DFT results

## HfB2 (hafnium diboride) in P6/mmm, #191, Fe diffusing by the vacancy mechanism, occupying the Hf lattice site, associated with a missing Hf atom
PBEsol on r²SCAN geometries results
remark: not checked against measurements; may not be converged with the cell's size
solute–vacancy binding energy (positive = attractive): -0.04 eV

## 3C-silicon carbide in F-43m, #216, Ru on the Si site (Ru_Si), 3C polytype, charge +1, spin 1/2, about D2d symmetry, nucleus: Si with 4 C at 1.88 to 1.92 Å, 3.11 Å from the atom with the most spin, mean of 4 alike
DFT-HSE06 results
remark: the isotropic part lacks core polarization
²⁹Si a_iso: -35.0 MHz
axial component b of the ²⁹Si hyperfine tensor (A∥ = a + 2b): -4.52 MHz